Computed values

AlF2 adsorbed on Ru(0001) was studied in RPBE//rev-vdW-DF2 (remark: the same calculation in rev-vdW-DF2 missed its lab check), where its E_f [reference phases: Al(s), HF(g), H2(g)] equals -3.38 eV.